At the PET-OMAD-S (machine-learned potential) level, ordered ZnS0.2Te0.8 (space group Imm2) shows a ΔHf of -0.46 eV per atom. According to PET-OMat-S (machine-learned potential), LaRh3Al2 (space group P6/mmm) has a ΔHf of -0.90 eV per atom. According to DFT-r2SCAN, ordered BeCdS0.5Te1.5 (space group P-4m2) has a ΔHf of -0.52 eV per atom. According to DFT (LDA), Mo2IrCuAl2 (space group F222) (remark: doubtful: it includes the strain energy of another functional's geometry) has a ΔHf of -0.19 eV per atom.